First-principles data

SrCaMn2O6 (space group Pmn21); r2SCAN+U; calculated density 5.19 g cm⁻³; decomposition energy (negative if stable) 42 meV atom⁻¹
chalcostibite CuSbS2; hybrid DFT (HSE06); calculated E_gap 1.7 eV; vs observed: band gap 1.5 eV (approximate)
Cs2KInSb2 (space group Ibam, no. 72); DFT (PBE); net magnetic moment μ 0.0 Bohr magnetons per atom
ErPtSb (space group F-43m, no. 216); DFT (r2SCAN); V/N 23 Å³ per atom
Ni6SnSb (space group Pmm2, no. 25); DFT (r2SCAN); V/N 13 Å³ per atom
KScTe2 (space group R-3m, no. 166); hybrid DFT (HSE06); enthalpy of formation -1.5 eV atom⁻¹
Cs3FeBr5 (space group I4/mcm, no. 140); r2SCAN+rVV10; enthalpy of formation -1.6 eV atom⁻¹
AgPbF8 (space group C2/m, no. 12); DFT (PBE); maximum on-site magnetic moment 0.37 Bohr magnetons; Js 0.00 T; FM stabilisation energy against the most favourable competing order -10 meV per magnetic atom
Ba2BeWO6 (space group R3m, no. 160); PBE0; enthalpy of formation -2.7 eV atom⁻¹
YAc2GaO6 (space group R-3, no. 148); hybrid DFT (HSE06); enthalpy of formation -3.1 eV atom⁻¹
NbO2 (space group P63/mmc), no spin; DFT (r2SCAN); calculated density 5.47 g cm⁻³; crystal binding energy relative to isolated atoms 6.45 eV atom⁻¹; DOS(EF) 0.71 per eV per atom; vs observed: NbO2 (I41/a): density 5.9 g/cm³ (X-ray); NbO2 (tetragonal, I41/a): cohesive energy 6.9272 eV per atom (0 K)
LiTlTe (space group Cmcm); r2SCAN+rVV10; V/N 27 Å³ per atom
MnRhZn2 (space group Fm-3m, no. 225); DFT (r2SCAN); calculated E_gap 0.0 eV
Sr2BN2Br (space group R-3m); DFT (r2SCAN); enthalpy of formation -1.6 eV atom⁻¹
wurtzite GaN (space group P63mc); r2SCANh; net magnetic moment μ 0.0 Bohr magnetons per atom
RbNi2F6 (space group Fd-3m, no. 227); r2SCAN+U; calculated density 4.13 g cm⁻³; DOS(EF) 0.163 per eV per atom
AcHfF7 (space group R3, no. 146); DFT (r2SCAN); net magnetic moment μ 0.0 Bohr magnetons per atom
CuCr2Se2SCl (space group P4_1, no. 76); DFT (r2SCAN); calculated minimum direct band gap 0.84 eV
K2Cd(N3)4 (space group C2/m); DFT (r2SCAN); calculated density 2.49 g cm⁻³; decomposition energy (negative if stable) 208 meV atom⁻¹; crystal binding energy relative to isolated atoms 3.92 eV atom⁻¹
CaFeO(PO4) (space group P21/c); DFT (r2SCAN); net magnetic moment μ 0.0 Bohr magnetons per atom
TaO2F (space group P2_1/c, no. 14); r2SCAN+rVV10; sliding energy barrier 4.59 meV/Å^2
LiScC (space group Pnma, no. 62); hybrid DFT (HSE06); enthalpy of formation -0.2 eV atom⁻¹
Li7Fe6O13 (space group R-3); r2SCAN+U; V/N 9 Å³ per atom
PdIn2S4 (space group I4/m, no. 87), start: r²SCAN; GW (G0W0@r2SCAN); calculated E_gap 3.0 eV
MgBe5SiC4 (space group P-42m); DFT (r2SCAN); calculated minimum direct band gap 1.25 eV
LaNi2B2C (space group I4/mmm), (110) surface, no spin; DFT (r2SCAN); specific surface energy 1.6 J/m^2
LiLuWO5 (space group P2_1/c, no. 14); hybrid DFT (HSE06); calculated E_gap 5.4 eV
Sn (space group C2/m); DFT (r2SCAN); enthalpy of formation 0.1 eV atom⁻¹; vs observed: Sn (α, cubic, Fd-3m): formation enthalpy -2 kJ/mol (relative to β-Sn)
Cs2MnBrCl4 (space group P4/mmm, no. 123), double counting: following, kelvin: 600; PBEsol+DMFT at 600 K; magnetic-ion contribution to the states at the poorer edge of that gap 37 %
NaNb2O4 (space group Pnnm, no. 58); r2SCAN+rVV10; calculated density 5.18 g cm⁻³; crystal binding energy relative to isolated atoms 6.31 eV atom⁻¹; DOS(EF) 0.46 per eV per atom
MnCrO4 (space group P2_1/c, no. 14); DFT (r2SCAN); calculated E_gap 0.2 eV
CsRbSe (space group R-3, no. 148); DFT (PBE); net magnetic moment μ 0.0 Bohr magnetons per atom